First-principles data

At the r²SCAN level, NbW4Cr5 in P4/mmm shows an average volume per atom of 13.8 Å³/atom.
At the MACE-MPA-0 (machine-learned potential) level, Pd6NiAg intermetallic in P4/mmm shows an average volume per atom of 15.3 Å³/atom.